| Formula | Symmetry | Theory | Photon energy at which the direct absorption coefficient reaches 1 μm⁻¹ [eV] | Calculated absorption threshold measured from the band-gap energy [eV] | Photon energy at which the direct absorption coefficient reaches 10 μm⁻¹ [eV] | 589 nm absorption coefficient due to k-conserving transitions [per μm] | Maximum theoretical PV efficiency for a 0.5-micrometer-thick absorber (direct absorption only) [%] |
|---|---|---|---|---|---|---|---|
| RbSb2(C2O4)F5 | P2_12_12_1 | r²SCAN shifted to the HSE06 gap | 4.96 | 0.35 | 5.95 | 0.00 | 0.0 |